Within PET-OMat-S (machine-learned potential), InGeTe2 (No. 166) (+1% axial strain in the [1-100] direction) (remark: without LO-TO splitting) is found to have a highest optical phonon frequency at Γ of 153 cm-1. Within DFT-r2SCAN, Pt2Cu2InSn (I4mm) (remark: without LO-TO splitting) is found to have a highest optical phonon frequency at Γ of 201 cm-1.